[r2SCAN+rVV10] CaAl2As2(21-30) surface (P63/mmc, hexagonal): γ_surf = 1.0 J/m^2
[r2SCAN] Ho2ScHfRe4Os4 (P3m1), (01-12) surface: γ_surf = 2.6 J/m^2
[r2SCAN] Ta8W7Au6(001) surface (C2/m, monoclinic): γ_surf = 1.1 J/m^2
[r2SCAN+D4] Ti2Nb4N3Cl5F(001) surface (Cm, monoclinic): γ_surf = 0.1 J/m^2
[r2SCAN+rVV10] Ca2Ir(110) surface (Fm-3m, cubic): γ_surf = 0.9 J/m^2
[r2SCAN] L10 CoPt(101) surface: γ_surf = 1.8 J/m^2
[r2SCAN+rVV10] SrLa2Cu2ZnTe3Se3(111) surface (Cm, monoclinic): γ_surf = 0.6 J/m^2
[r2SCAN] Cs3Nb8O12(001) surface (I4/mmm, tetragonal): γ_surf = 0.1 J/m^2
[r2SCAN+U] NiTeO3 (Pnma), (001) surface: γ_surf = 0.4 J/m^2
[r2SCAN+rVV10] Tl2Zr4Te5 (P3m1), (0001) surface: γ_surf = 0.4 J/m^2
[r2SCAN+rVV10] Li2HgSn2F12 (Cmm2), (110) surface: γ_surf = 0.4 J/m^2
[r2SCAN+rVV10] Bi3Sc3Mo2Se10S3 (P312), (0001) surface: γ_surf = 0.1 J/m^2